| Crystal | Symmetry | Case | Theory | Result |
|---|---|---|---|---|
| ScZrP2 | R-3m | neutral Sc vacancy, 52-atom cell | mBEEF | density of states within about 0.4 eV of the Fermi level 0.307 states/eV per atom |
| Yb2Si2O7 | C2/m | N replacing O (site 1 of 3), 4.76% N | DFT (LDA) | density of states within about 0.4 eV of the Fermi level 0.165 states/eV per atom |
| 4H(b)-TaSe2 | - | N replacing Se (site 1 of 2), 1 in 24 | hybrid DFT (HSE06) | density of states within about 0.4 eV of the Fermi level 0.456 states/eV per atom |
| gamma-TiAl | P4/mmm | Ag substituting for Ti, 1 in 16 | DFT-PBEsol | density of states within about 0.4 eV of the Fermi level 0.869 states/eV per atom |
| SrPdAgGe2 | I-4m2 | Sb replacing Ge, 1 in 10 | r²SCAN+D3(BJ) | density of states within about 0.4 eV of the Fermi level 0.398 states/eV per atom |
| La2Ru2CGe2 | C2/m | Ca replacing La, 1 in 8 | r²SCAN+SOC | density of states within about 0.4 eV of the Fermi level 0.475 states/eV per atom |
| La2RuNi3Si4 | P-4m2 | neutral Si antisite on the Ni site (4-fold site), 30-atom cell | DFT (r2SCAN) | density of states within about 0.4 eV of the Fermi level 0.486 states/eV per atom |
| V5Al2C3 | R-3m | neutral V vacancy (site 3 of 3), 40-atom cell | DFT-PBEsol | density of states within about 0.4 eV of the Fermi level 0.465 states/eV per atom |
| Fe15Pd | Pm-3m | - | r²SCAN+rVV10 | density of states within about 0.4 eV of the Fermi level 0.647 states/eV per atom; spin polarisation near the Fermi level -58.62 %; largest spin moment on one atom 2.858 μB |
| Pb6S5 | C2/m | In substituting for Pb (site 2 of 2), 1 in 18 | DFT-PBEsol | density of states within about 0.4 eV of the Fermi level 0.235 states/eV per atom |
| ordered Mg0.5Zn0.5Sc | P4/mmm | neutral Sc antisite on the Zn site, 32-atom cell | DFT-PBEsol | density of states within about 0.4 eV of the Fermi level 1.091 states/eV per atom |
| MgRh2NiN | P4/mmm | Mn replacing Ni, 1 in 6 | DFT-PBEsol | density of states within about 0.4 eV of the Fermi level 0.700 states/eV per atom; spin polarisation near the Fermi level 2.71 %; net spin moment of the cell 2.123 μB; largest spin moment on one atom 2.254 μB |
| RuRh4 | C2/m | neutral O at an interstitial site, 30-atom cell | DFT-PBEsol | density of states within about 0.4 eV of the Fermi level 1.151 states/eV per atom |
| K2RuF6 | P-3m1 | neutral K vacancy, 27-atom cell | DFT (LDA) | density of states within about 0.4 eV of the Fermi level 0.458 states/eV per atom; spin polarisation near the Fermi level -99.01 %; net spin moment of the cell 7 μB; largest spin moment on one atom 1.615 μB |
| V3Mo4 | R-3 | neutral vanadium vacancy, 28-atom cell | DFT-PBEsol | density of states within about 0.4 eV of the Fermi level 0.810 states/eV per atom |
| NbCrCo | Amm2 | neutral Cr vacancy (site 2 of 3), 36-atom cell | r²SCAN+rVV10 | density of states within about 0.4 eV of the Fermi level 1.159 states/eV per atom |